{"compound": "YAu₄Ag", "space_group": "F-43m", "method": "LAK", "near-Fermi-level density of states (DOS, window half-width ≈ 0.4 eV) [states/eV per atom]": 0.467}
{"compound": "NbMo2", "space_group": "P-3m1", "system": "Sn substituting for Nb, 1 in 9", "method": "DFT-PBEsol", "near-Fermi-level density of states (DOS, window half-width ≈ 0.4 eV) [states/eV per atom]": 0.874}
{"compound": "CoNi₃Al₄", "space_group": "Im-3m", "method": "DFT-PBEsol", "near-Fermi-level density of states (DOS, window half-width ≈ 0.4 eV) [states/eV per atom]": 0.529, "DOS spin polarization near EF [%]": -9.78, "highest spin magnetic moment among all atomic sites [Bohr magnetons]": 0.520}
{"compound": "4Hc-TaSe2", "space_group": "P63mc", "method": "PBE+D3(BJ)", "remark": "doubtful", "near-Fermi-level density of states (DOS, window half-width ≈ 0.4 eV) [states/eV per atom]": 0.636}
{"compound": "RuBr3", "space_group": "P63/mcm", "system": "Cl substituting for Br, 1 in 18", "method": "PBE+D3(BJ)", "remark": "doubtful", "near-Fermi-level density of states (DOS, window half-width ≈ 0.4 eV) [states/eV per atom]": 0.597}
{"compound": "Ni₃AgCu₂Sn₂", "space_group": "Cmmm", "system": "neutral missing Sn atom (VSn) (site 1 of 2), supercell of 32 atoms", "method": "DFT-r2SCAN", "near-Fermi-level density of states (DOS, window half-width ≈ 0.4 eV) [states/eV per atom]": 0.510}
{"compound": "ordered W₀.₅Mo₀.₅Si₂", "space_group": "Cmmm", "system": "neutral missing Si atom (VSi) (next to 3 Mo, 5 Si and 2 W), supercell of 48 atoms", "method": "DFT-r2SCAN", "near-Fermi-level density of states (DOS, window half-width ≈ 0.4 eV) [states/eV per atom]": 0.242}
{"compound": "RuSi2", "space_group": "Fm-3m", "method": "DFT-PBEsol", "near-Fermi-level density of states (DOS, window half-width ≈ 0.4 eV) [states/eV per atom]": 0.646}
{"compound": "6R-CaSi2", "space_group": "R-3m", "system": "Sr substituting for Ca, 1 in 8", "method": "DFT-r2SCAN", "near-Fermi-level density of states (DOS, window half-width ≈ 0.4 eV) [states/eV per atom]": 0.146}
{"compound": "Pd₂In₃", "space_group": "P-3m1", "method": "DFT-PBE", "remark": "doubtful", "near-Fermi-level density of states (DOS, window half-width ≈ 0.4 eV) [states/eV per atom]": 0.343}
{"compound": "BaGa₅", "space_group": "P6/mmm", "method": "DFT-PBEsol", "near-Fermi-level density of states (DOS, window half-width ≈ 0.4 eV) [states/eV per atom]": 0.435}
{"compound": "TiCrC2", "space_group": "R-3m", "method": "LDA (VWN)", "near-Fermi-level density of states (DOS, window half-width ≈ 0.4 eV) [states/eV per atom]": 0.559}
{"compound": "TaNbC", "space_group": "P3m1", "method": "LAK", "near-Fermi-level density of states (DOS, window half-width ≈ 0.4 eV) [states/eV per atom]": 0.268}
{"compound": "In₃P₂As", "space_group": "P-3m1", "system": "neutral native P interstitial (Pᵢ), supercell of 24 atoms", "method": "DFT-PBEsol", "near-Fermi-level density of states (DOS, window half-width ≈ 0.4 eV) [states/eV per atom]": 0.346}
{"compound": "ordered PtGe₀.₅Si₀.₅", "space_group": "P2₁/m", "system": "Zn-for-Pt substitution (ZnPt) (site 2 of 2), Zn doping level: 25%", "method": "PBEsol+SOC", "near-Fermi-level density of states (DOS, window half-width ≈ 0.4 eV) [states/eV per atom]": 0.286}
{"compound": "LiNbO3-type MnSnO₃", "system": "Bi-for-Sn substitution (BiSn), substituted fraction x = 1/8", "method": "DFT-PBEsol", "remark": "doubtful", "near-Fermi-level density of states (DOS, window half-width ≈ 0.4 eV) [states/eV per atom]": 0.190, "DOS spin polarization near EF [%]": -31.31}